Calculated properties

Formula & Symmetry & Case & Theory & Calculated band gap [eV] \\
\hline
C$_{10}$H$_{10}$O$_2$S$_2$ & C2/c & under biaxial strain of -1.5% in the (010) plane & r2SCAN+rVV10 & 3.71 \\
Ga$_2$AgMgBa & F222 & - & r2SCAN & 0.00 \\
Hg$_2$CdMgSe$_4$ & R3m & R3m-ordered, unlike-pair fraction 20% & PBEsol & 0.00 \\
Ta$_2$Na$_2$Se$_3$S & P3m1 & - & PBEsol & 0.44 \\